First-principles data

According to r²SCAN, O segregated at the Σ9 (221)[1-10] symmetric tilt grain boundary in fcc Rh (one solute per 0.87 nm² of boundary area) (remark: not checked against measurements; the host has moments that may be an artifact) has an E_seg^FS (interstitial site in bulk Rh → most stable site on either fracture surface, negative = bound) of -3.30 eV.